Computed values

Formula & Case & Theory & Maximum N-H bond length of the molecule [Å] & Mean outward in-plane relaxation of the nearest atoms around the opening, away from the guest [Å] & Maximum displacement d_max of any atom in the sheet [Å] & Membrane deformation energy [eV] & net spin magnetic moment μs [μB] \\
\hline
one NH3 molecule on a suspended h-BN monolayer with an H-passivated 13-atom hole (three rings sharing one B), one H on each of its 9 rim atoms & at the penetration transition state & r²SCAN+rVV10 & 1.017 & -0.01 & 0.85 & 0.02 & 0.00 \\